In$_{2}$Al$_{4}$PAs$_{5}$ [P3m1], +5.4% shear strain between [1-100] and [11-20] / PBEsol / density of states within about 0.4 eV of the Fermi energy: 0.306 states/eV per atom / energy difference ΔE with respect to the unstrained lattice: 4.593 meV/atom / σ$_{shear}$: 1.484 GPa
Pt3Ag2Cu7 [P-4m2] / PBEsol / density of states within about 0.4 eV of the Fermi energy: 0.409 states/eV per atom
CoInCu [P3m1] / r²SCAN / density of states within about 0.4 eV of the Fermi energy: 0.464 states/eV per atom / maximum local spin moment: 1.819 Bohr magnetons
Ge$_{6}$SiC$_{5}$ [Cm], at 12 GPa / PBEsol / density of states within about 0.4 eV of the Fermi energy: 0.186 states/eV per atom
IrPt$_{2}$Ni$_{5}$Si$_{8}$ [Pm], +2.4% biaxial strain in the (001) plane / LDA / density of states within about 0.4 eV of the Fermi energy: 0.278 states/eV per atom
PdNiSi$_{2}$ [Pmm2], -0.75% uniaxial strain along [001] / r²SCAN / density of states within about 0.4 eV of the Fermi energy: 0.258 states/eV per atom
Pt$_{4}$Na$_{7}$Sb [R3] / LDA / density of states within about 0.4 eV of the Fermi energy: 0.323 states/eV per atom
PdNi$_{6}$In$_{5}$ [Imm2] / PW91 / density of states within about 0.4 eV of the Fermi energy: 0.591 states/eV per atom
pyrite-type PtSb$_{2}$ / r²SCAN / density of states within about 0.4 eV of the Fermi energy: 0.138 states/eV per atom
Ti3C2Ge [P63/mmc], +1.6% biaxial strain in the (0001) plane / PW91 (remark: doubtful: the average over energy may be far from the value at the Fermi level itself, and can even change the other way) / density of states within about 0.4 eV of the Fermi energy: 0.314 states/eV per atom
Al$_{8}$BC$_{5}$ [R$\bar{3}$m] / vdW-DF-C09 (remark: doubtful) / density of states within about 0.4 eV of the Fermi energy: 0.168 states/eV per atom
Sc$_{5}$Al$_{2}$P$_{7}$ [C2/m], +2% biaxial strain in the (010) plane / PBEsol / density of states within about 0.4 eV of the Fermi energy: 0.173 states/eV per atom / energy difference ΔE with respect to the unstrained lattice: 9.951 meV/atom / direction-averaged in-plane stress σ$_{ip}$ (positive for tension): 4.395 GPa
Sb$_{2}$PCl [P3m1], at 3 GPa / PBEsol (remark: doubtful) / density of states within about 0.4 eV of the Fermi energy: 0.328 states/eV per atom
NbW$_{3}$S$_{8}$ [Pmm2], +1.2% uniaxial strain along [001] / PBE / density of states within about 0.4 eV of the Fermi energy: 0.225 states/eV per atom
MnFePtNi [Pmm2] / RPBE (remark: doubtful) / density of states within about 0.4 eV of the Fermi energy: 0.925 states/eV per atom / maximum local spin moment: 3.566 Bohr magnetons
TaW3O8 [Pmmm], -0.75% biaxial strain in the (100) plane / revTPSS / density of states within about 0.4 eV of the Fermi energy: 0.396 states/eV per atom
SnGe [Pm], +2.25% shear strain between [010] and [001] / PBEsol / density of states within about 0.4 eV of the Fermi energy: 0.087 states/eV per atom / energy difference ΔE with respect to the unstrained lattice: 1.251 meV/atom / σ$_{shear}$: 0.634 GPa
Pt$_{10}$AuAlP$_{2}$ [Pmmm], +2.25% biaxial strain in the (001) plane / PBE (remark: doubtful) / density of states within about 0.4 eV of the Fermi energy: 0.438 states/eV per atom
Hf2WTiO8 [C2/m], +0.8% biaxial strain in the (010) plane / PBEsol (remark: doubtful) / density of states within about 0.4 eV of the Fermi energy: 0.518 states/eV per atom
Cs$_{2}$HgGeBr$_{6}$ [P4/mmm], -3% biaxial strain in the (001) plane / PBEsol / density of states within about 0.4 eV of the Fermi energy: 0.082 states/eV per atom / energy difference ΔE with respect to the unstrained lattice: 12.38 meV/atom / direction-averaged in-plane stress σ$_{ip}$ (positive for tension): -2.098 GPa
Ge$_{3}$Ga$_{2}$Te$_{6}$ [R3m], +2% biaxial strain in the (0001) plane / vdW-DF-cx / density of states within about 0.4 eV of the Fermi energy: 0.342 states/eV per atom / energy difference ΔE with respect to the unstrained lattice: 5.923 meV/atom / direction-averaged in-plane stress σ$_{ip}$ (positive for tension): 1.654 GPa
Mg$_{2}$Cu [P6$_{2}$22] / r²SCAN / density of states within about 0.4 eV of the Fermi energy: 0.306 states/eV per atom
Zr$_{3}$Ta$_{2}$Si$_{3}$ [P6$_{3}$/mcm] / RPBE / density of states within about 0.4 eV of the Fermi energy: 0.555 states/eV per atom
rock-salt AlAs [Fm$\bar{3}$m] / r2SCAN+D3(BJ) / density of states within about 0.4 eV of the Fermi energy: 0.323 states/eV per atom
bcc Sb / PBE (remark: doubtful) / density of states within about 0.4 eV of the Fermi energy: 0.603 states/eV per atom
HfNbIr$_{2}$O$_{8}$ [C2/m], +2% uniaxial strain along [001], other dimensions held / PBEsol / density of states within about 0.4 eV of the Fermi energy: 0.322 states/eV per atom / energy difference ΔE with respect to the unstrained lattice: 4.130 meV/atom / longitudinal stress in uniaxial tension (+) or compression (−): 5.760 GPa
Ta$_{4}$Al$_{3}$C$_{6}$ [P6$_{3}$/mmc] / PBE / density of states within about 0.4 eV of the Fermi energy: 0.191 states/eV per atom
YNi$_{4}$B [P6/mmm], +3.6% biaxial strain in the (10-10) plane / TPSS / density of states within about 0.4 eV of the Fermi energy: 0.606 states/eV per atom
TiVCo$_{2}$Si$_{2}$ [P2$_{1}$/m], +2% biaxial strain in the (001) plane, other dimensions held / PBE (remark: doubtful: the average over energy may be far from the value at the Fermi level itself, and can even change the other way) / density of states within about 0.4 eV of the Fermi energy: 0.758 states/eV per atom
HfTa$_{3}$Si$_{4}$ [Pmmn] / SCAN / density of states within about 0.4 eV of the Fermi energy: 0.398 states/eV per atom
BaSr$_{2}$Ta$_{3}$O$_{9}$ [P4/mmm], on the lattice of BaSr2Ru3O9 / PBE (remark: doubtful) / density of states within about 0.4 eV of the Fermi energy: 0.213 states/eV per atom
Ta$_{4}$NbMoC$_{2}$N$_{4}$ [P3m1] / PBE / density of states within about 0.4 eV of the Fermi energy: 0.281 states/eV per atom